DFT results

Calculations on CsGa2P5O16 (Pc) with r²SCAN yield an elastic tensor component C<sub>44</sub> of 36.2 GPa, an elastic tensor component C<sub>55</sub> of 37.5 GPa, an elastic tensor component C<sub>66</sub> of 40.1 GPa, an elastic tensor component C<sub>15</sub> of -3.2 GPa, an elastic tensor component C<sub>25</sub> of -11.4 GPa and an elastic tensor component C<sub>35</sub> of -14.8 GPa.

With r²SCAN, we obtain for BiGa<sub>2</sub>Mg (P4/mmm) an elastic tensor component C<sub>11</sub> of 62.7 GPa, an elastic tensor component C<sub>12</sub> of 40.7 GPa, an elastic tensor component C<sub>13</sub> of 38.3 GPa, an elastic tensor component C<sub>33</sub> of 56.5 GPa, an elastic tensor component C<sub>44</sub> of 2.4 GPa and an elastic tensor component C<sub>66</sub> of 16.1 GPa.

Calculations on Zn<sub>3</sub>Cu<sub>2</sub>Sr<sub>2</sub> (C2/m) with r²SCAN yield an elastic tensor component C<sub>46</sub> of 6.8 GPa.

Calculations on FeSO<sub>4</sub>F (P-1) with r2SCAN+U yield an elastic tensor component C<sub>24</sub> of -0.2 GPa, an elastic tensor component C<sub>25</sub> of -9.7 GPa, an elastic tensor component C<sub>26</sub> of 2.1 GPa, an elastic tensor component C<sub>34</sub> of -16.1 GPa, an elastic tensor component C<sub>35</sub> of 1.9 GPa and an elastic tensor component C<sub>36</sub> of -8.9 GPa.